Simulation summary

Task: estimate the PBEsol result for Ru adatom on Ru(1 ML)/Pt(111), pseudomorphic (remark: the added element's arrangement is assumed).
Answer: adatom–Ru bond length (shortest) at the lowest-barrier diffusion transition state 2.25 Å, perpendicular height at the transition state for the most favourable hop, referenced to the clean surface's highest atom 1.52 Å, net atomic charge from Bader analysis at the saddle of the easiest hop -0.02 e and Hirshfeld spin moment (absolute value) of the diffusing adatom at the top of the lowest hopping barrier 0.15 Bohr magnetons